{"compound": "monoclinic zirconium dioxide", "space_group": "P21/c", "system": "point defect In(Zr), spin state with total moment 1 μB for defect charge 0 and 0 μB for defect charge -1", "method": "DFT (r2SCAN)", "remark": "the same atoms are lower as another defect; depends on the cell's size; from an extrapolated curve; such values missed their lab check", "structural relaxation energy of the q = 0 state from the atomic positions of the q = -1 state [eV]": 0.30, "Huang–Rhys factor in charge state 0, starting from the geometry of charge state -1": 4.1}
{"compound": "wurtzite GaN", "space_group": "P63mc", "system": "Rh on Ga's site, net spin 1 μB at charge +1 and 2 μB at charge 0", "method": "HISS", "remark": "such values missed their lab check", "structural relaxation energy of the q = +1 state from the atomic positions of the q = 0 state [eV]": 0.66, "Huang–Rhys factor in charge state +1, starting from the geometry of charge state 0": 11, "ħΩ (charge +1, +1/0 configuration coordinate) [meV]": 52, "structural relaxation energy of the q = 0 state from the atomic positions of the q = +1 state [eV]": 0.71, "Huang–Rhys factor in charge state 0, starting from the geometry of charge state +1": 13, "ħΩ (charge 0, +1/0 configuration coordinate) [meV]": 51}